Formula	Case	Theory	Result
the transition state of the gas-phase protolysis Zr(N(CH3)2)4 + N2H4 → Zr(N(CH3)2)3(NH2NH) + HN(CH3)2	singlet path	ωB97X-D3(BJ)	distance between the H and N atoms of the bond being made 1.36 Å; MBO(H···N) for the bond being formed 0.38
transition state of the gas-phase protolysis Ru(Me-amd)2(CO)2 + HN(CH3)2 → Ru(N(CH3)2)(Me-amd)(CO)2 + HMe-amd	singlet path; HMe-amd: N,N'-dimethylacetamidine, Me-amd: N,N'-dimethylacetamidinate	ωB97X-D3(BJ)	distance between the H and N atoms of the bond being made 1.21 Å; MBO(H···N) for the bond being formed 0.58
product complex of the gas-phase protolysis V(N(CH3)2)4 + HCOOH → V(N(CH3)2)3(HCOO) + HN(CH3)2	multiplicity = 2	ωB97X-D3(BJ)	distance between the H and N atoms that become bonded in the reaction 1.02 Å; H–N Mayer BO (bond made in the reaction) 0.94